Calculated properties

Crystal & Space group & System & Method & Remark & Result \\
\hline
YCuTeS & P2$_1$/c & interstitial hydrogen atom & HSE06 hybrid DFT & further charges may be stable & E(+/−) - E$_{VBM}$ 0.51 eV; E$_{CBM}$ - E(+/−) 0.62 eV \\
wurtzite ZnO & P63mc & Ga on Zn's site next to interstitial H & HSE06 hybrid DFT & - & magnetic moment (q = +2) 0 Bohr magnetons \\
SrCu3O4 & P4/mmm & (110) surface, ending in Cu2O2 over SrCuO2 and, on the other side, ending in SrCuO2 over Cu2O2 & r2SCAN meta-GGA & - & avg. surface energy γ$_s$ 1.16 J/m2; azimuthally averaged mean surface stress (tensile > 0) 2.5 N/m \\
Sr-Rh compound SrRh$_2$ & Fd-3m & (111) slab, terminated by a half-occupied layer of Rh, with Sr beneath & r2SCAN meta-GGA & - & Δz of surface Rh (positive away from the slab center) -0.35 Å \\
indium aluminum nitride (InAl$_3$N$_4$) & Cm & (001) slab, Al-terminated, with N and N beneath & r2SCAN meta-GGA & - & work function Φ 5.16 eV \\
DyMoB4 & Pbam & (100) surface, ending in B (out of DyMoB) over B, DyMoB (out of DyMoB2) and B, from the bulk band edges & r2SCAN meta-GGA & 4f levels left out & E$_{vac}$ − E$_{VBM}$ 4.47 eV \\
2H epsilon-GaSe & - & selenium-site fluorine, site 2g at 0 0 0.35, in the growth that favours it most & r2SCAN+rVV10 with HSE06 band edges & - & defect formation energy with E$_F$ halfway between the VBM and CBM 1.66 eV \\
Mo-Co compound Mo$_6$Co$_7$ & R-3m & (10-11) slab, Mo-terminated, with Co beneath & r2SCAN meta-GGA & - & Δz of surface Mo (positive away from the slab center) -0.34 Å \\
niobium iridium indium antimonide (Nb$_2$Ir$_2$InSb) & I-42d & (101) slab, NbSb-terminated, with Ir beneath, from the bulk band edges & HSE06 hybrid DFT & - & E$_{vac}$ − E$_{VBM}$ 4.46 eV \\
CsCdBr3 & P63/mmc & Pr on Cd's site, in the growth that favours it most & r2SCAN+rVV10 with HSE06 band edges & - & defect formation energy with E$_F$ halfway between the VBM and CBM 0.17 eV \\
hexagonal La$_2$O$_3$ & - & complex of oxygen-site nitrogen and the oxygen vacancy & PBE0 & a level of N_O–v_O may be missing & binding energy (N$_{O}$ (q = 0) + V$_{O}$ (q = +2) -> (N$_{O}$–V$_{O}$) (q = +2), > 0 is attractive) -0.03 eV; binding energy (N$_{O}$ (q = -1) + V$_{O}$ (q = +2) -> (N$_{O}$–V$_{O}$) (q = +1), > 0 is attractive) 0.31 eV; binding energy (N$_{O}$ (q = -1) + V$_{O}$ (q = +1) -> (N$_{O}$–V$_{O}$) (q = 0), > 0 is attractive) 0.18 eV; binding energy (N$_{O}$ (q = -1) + V$_{O}$ (q = 0) -> (N$_{O}$–V$_{O}$) (q = -1), > 0 is attractive) 0.00 eV \\
lithium calcium yttrium bromide (LiCaYBr$_6$) & P-31c & bromine self-interstitial & r2SCAN+rVV10 with HSE06 band edges & - & ZPL (e⁻ capture at q = 0) 3.15 eV; reorganization energy for electron capture by the q = 0 defect 1.40 eV; mean phonon energy ħω for electron capture at q = 0 21 meV; lower bound on the electron–phonon coupling strength (Huang–Rhys S) for electron capture at defect charge 0 67.1; classical activation energy for non-radiative electron capture by a centre of charge 0 0.55 eV; vertical emission energy for radiative electron capture by the 0 state 1.75 eV \\
lead zirconium oxide (PbZrO$_3$) & Amm2 & (010) slab, O-terminated, with PbZrO beneath & r2SCAN meta-GGA & - & energy of the lowest unoccupied surface state below the CBM 0.74 eV; mean of the two principal surface stresses (tension positive) 0.6 N/m \\
Sn$_2$P$_2$Se$_6$ & P2$_1$/c & selenium-site iodine, site 4e at 0.1 0.19 0.94 & HSE06 hybrid DFT & - & E(+/−) - E$_{VBM}$ 1.18 eV; E$_{CBM}$ - E(+/−) 0.54 eV \\
MgHf2O5 & Cmcm & interstitial H, in the growth that favours it most & r2SCAN with HSE06 band edges & - & energy of formation for net charge +1 with the electron chemical potential at the VBM -2.31 eV; energy of formation for net charge -1 with the electron chemical potential at the VBM 6.08 eV \\
KSn(C$_2$O$_4$)F(111) surface & P2$_1$/c & Sn-terminated, with a half-occupied layer of O, O, F and K beneath & r2SCAN+rVV10 & - & Δz of surface Sn (positive away from the slab center) 0.01 Å \\